r2SCAN+D3(BJ)-ATM gives YLaO2 (10-10) in R-3m, #166 (film thickness 11.0 Å) an E_surf of 0.90 J/m².